Task: estimate the r2SCAN+rVV10 result for the reaction Ge-H* + MoCl5 → Ge-Cl* + MoHCl4 on Ge(100)-(2×1), with one H on each dimer atom (1.28 nm² cell).
Answer: length of the new Ge-Cl bond in the product 2.19 Å